Compound & System & Functional & Remark & Pair potential V(r) at r = 2.4 Å [eV] & Pair potential V(r) at r = 2.6 Å [eV] & Pair potential V(r) at r = 2.8 Å [eV] & Pair potential V(r) at r = 3 Å [eV] & Pair potential V(r) at r = 3.25 Å [eV] \\
\hline
isolated neutral Mg–Mg atom pair & lowest potential curve found, separated-atom asymptote set to zero & scalar-relativistic PBE0 & not checked against measurements & 1.025 & 0.496 & 0.189 & 0.020 & -0.078 \\